Simulation summary

Formula; System; Method; Remark; Result
CH2CH* + O* -> C2H2* + OH* on Ir (100); -; r2SCAN+rVV10//rev-vdW-DF2; not checked against measurements; reaction energy with each species adsorbed separately -0.84 eV
decomposition of surface-bound CH3OH to surface-bound CH3O and H on Ru(0001) with 9.8 coadsorbed CO per nm²; 1.02 nm² cell; optB88-vdW//rev-vdW-DF2; not checked against measurements; reaction energy with each species adsorbed separately -0.38 eV
otherwise H-covered Ge(110); "reaction AsH2* + H* → AsH* + H2(g) (elimination from an adsorbed fragment; the group's H leaves with the other site's H) at two bonded surface atoms (Ge-AsH2 and Ge-H), 1.36 nm² cell"; HSE06-D3(BJ)//r2SCAN+rVV10; not checked against measurements; ΔE_rxn (separated products, best site found) 1.39 eV
reaction Rh(EtCp)(chd)* + H* → Rh(chd)* + EtCpH* on Rh(100); EtCpH: 1-ethylcyclopentadiene, chd: 1,3-cyclohexadiene; optB88-vdW//rev-vdW-DF2; this method puts whole depositions too far uphill; reaction energy with each species adsorbed separately -2.10 eV